r2SCAN+rVV10 run on Ba2PdO3 (Immm) finished: bulk modulus = 101 GPa
DFT (PBEsol) run on Ra2TeO5 (Pnma) finished: volume = 16.2 Å³ per atom
r2SCAN meta-GGA run on CsSc2W6Si6N18 (Amm2) finished: energy of formation = -1.14 eV per atom
HSE06 hybrid DFT run on Na7Pr16CuGeRu7O48 (P-1) (remark: 4f levels left out) finished: calculated band gap = 1.97 eV
an optimally tuned hybrid with spin-orbit coupling run on K2Zn(SO4)2·6H2O Tutton salt finished: calculated band gap = 9.34 eV
band alignment (HSE06, as a correction to r2SCAN+rVV10) run on ordered Cs1.5K0.5WS4 (Pbcn), (010) surface, against: water finished: margin for making hydrogen at pH 7 by HSE06 = 1.55 eV, margin for making oxygen at pH 7 by HSE06 = 0.14 eV, limiting margin for splitting neutral water by HSE06 = 0.14 eV
an optimally tuned hybrid with spin-orbit coupling run on B8 barium oxide finished: calculated band gap = 4.39 eV [measured: BaO (Fm-3m): band gap = 4.2 eV (single crystal)]
r2SCAN meta-GGA run on Fe3Zn (P42/mcm) finished: volume = 12.1 Å³ per atom